First-principles data

At the PET-MAD-S 1.6 (machine-learned potential) level, Au2In2SeS3 (space group C2) shows a modulus of rigidity (Hill average) of 12.36 GPa, a Hill Young's modulus E$_{H}$ of 31.45 GPa, a Poisson's ratio ν$_{H}$ in the Hill approximation of 0.272, a polycrystalline longitudinal sound velocity of 2.447 km/s, a speed of sound (shear waves, polycrystal) of 1.369 km/s and a Θ$_{D}$ (elastic) of 154.9 K.
According to PET-OMat-S (machine-learned potential), YScGaN3 (space group P3m1) has a modulus of rigidity (Hill average) of 53.66 GPa, a Hill Young's modulus E$_{H}$ of 146.0 GPa, a second-order elastic constant C$_{11}$ of 311.5 GPa, a second-order elastic constant C$_{12}$ of 134.0 GPa, a second-order elastic constant C$_{13}$ of 83.33 GPa and a second-order elastic constant C$_{33}$ of 343.4 GPa.
At the GFN1-xTB (tight binding) level, NiAs-type BeSe shows a modulus of rigidity (Hill average) of 42.19 GPa, a Hill Young's modulus E$_{H}$ of 110.9 GPa, a ΔE relative to the ZB phase of 777.1 meV per atom and a Poisson's ratio ν$_{H}$ in the Hill approximation of 0.315.
According to MACE-MPA-0 (machine-learned potential), Nb$_{3}$Co$_{3}$Ge$_{2}$Si (space group P$\bar{6}$, No. 174) has a modulus of rigidity (Hill average) of 78.09 GPa, a Hill Young's modulus E$_{H}$ of 207.2 GPa, a second-order elastic constant C$_{11}$ of 257.8 GPa, a second-order elastic constant C$_{12}$ of 141.6 GPa, a second-order elastic constant C$_{13}$ of 178.5 GPa and a second-order elastic constant C$_{33}$ of 301.5 GPa.
According to PET-OMat-S (machine-learned potential), CuAl5 (space group R-3c) has a modulus of rigidity (Hill average) of 12.08 GPa, a Hill Young's modulus E$_{H}$ of 34.48 GPa, a second-order elastic constant C$_{11}$ of 115.6 GPa, a second-order elastic constant C$_{12}$ of 75.80 GPa, a second-order elastic constant C$_{13}$ of 58.59 GPa and a second-order elastic constant C$_{33}$ of 102.9 GPa.
At the PET-MAD-S 1.6 (machine-learned potential) level, TaSi$_{5}$C$_{2}$Ge$_{4}$ (space group Pm, No. 6) shows a modulus of rigidity (Hill average) of 57.68 GPa and a Hill Young's modulus E$_{H}$ of 145.4 GPa.
At the SevenNet-l3i5 (machine-learned potential) level, Mg$_{4}$ZrSiO$_{8}$ (space group C2/m, No. 12) shows a modulus of rigidity (Hill average) of 68.14 GPa, a Hill Young's modulus E$_{H}$ of 175.8 GPa, a Poisson's ratio ν$_{H}$ in the Hill approximation of 0.290, a polycrystalline longitudinal sound velocity of 7.920 km/s, a speed of sound (shear waves, polycrystal) of 4.306 km/s and a Θ$_{D}$ (elastic) of 640.8 K.
At the SevenNet-l3i5+D3(BJ) (machine-learned potential) level, MgCd$_{3}$Zn$_{2}$Te$_{6}$ (space group P3m1, No. 156) shows a modulus of rigidity (Hill average) of 12.15 GPa, a Hill Young's modulus E$_{H}$ of 33.18 GPa, a second-order elastic constant C$_{11}$ of 56.00 GPa, a second-order elastic constant C$_{12}$ of 35.54 GPa, a second-order elastic constant C$_{13}$ of 27.87 GPa and a second-order elastic constant C$_{33}$ of 76.18 GPa.
According to MACE-MPA-0 (machine-learned potential), InGa$_{2}$P$_{2}$As (space group P3m1, No. 156) has a modulus of rigidity (Hill average) of 33.97 GPa, a Hill Young's modulus E$_{H}$ of 87.32 GPa, a second-order elastic constant C$_{11}$ of 119.5 GPa, a second-order elastic constant C$_{12}$ of 44.94 GPa, a second-order elastic constant C$_{13}$ of 37.88 GPa and a second-order elastic constant C$_{33}$ of 129.7 GPa.
According to SevenNet-0+D3(BJ) (machine-learned potential), ordered GaP$_{0.625}$As$_{0.375}$ (space group Pm, No. 6) has a modulus of rigidity (Hill average) of 29.60 GPa and a Hill Young's modulus E$_{H}$ of 78.44 GPa.
As measured, BN (F-43m) has a shear modulus of 409 GPa (cubic, isotropic average) and a Young's modulus of 860 GPa (cubic). According to rev-vdW-DF2, BN (space group F$\bar{4}$3m, No. 216) has a modulus of rigidity (Hill average) of 386.0 GPa, a Hill Young's modulus E$_{H}$ of 864.1 GPa and an energy per atom referenced to the P63/mmc structure of -7.44 meV per atom.
At the PET-MAD-S 1.6 (machine-learned potential) level, ordered PbGe$_{0.75}$Sn$_{0.25}$ (space group R3m, No. 160) shows a modulus of rigidity (Hill average) of 16.42 GPa, a Hill Young's modulus E$_{H}$ of 43.64 GPa, a second-order elastic constant C$_{11}$ of 67.73 GPa, a second-order elastic constant C$_{12}$ of 31.47 GPa, a second-order elastic constant C$_{13}$ of 28.01 GPa and a second-order elastic constant C$_{33}$ of 71.49 GPa.